Calculated properties

Crystal & Symmetry & System & Method & Remark & Result \\
\hline
orthorhombic Bi2WO6 & Pca21, no. 29 & Bi_i & r2SCAN with HSE06 band edges & - & classical barrier for nonradiative electron capture in the +5 charge state 0.30 eV; luminescence peak if a centre of charge +5 captures an electron radiatively 1.00 eV \\
tetragonal KNaLaNbO5 & P4/nmm, no. 129 & F_O, site 8j at 0.02 0.02 0.68 & r2SCAN with HSE06 band edges & further charges may be stable & classical barrier for nonradiative hole capture in charge state 0 1.44 eV \\
Li2Ti6O13 & C2/m & interstitial O & r2SCAN with HSE06 band edges & - & classical barrier for nonradiative electron capture in the +1 charge state 0.22 eV \\
ScWN3 & P21/m & W vacancy & r2SCAN with HSE06 band edges & further charges may be stable & classical barrier for nonradiative hole capture in charge state +1 0.30 eV \\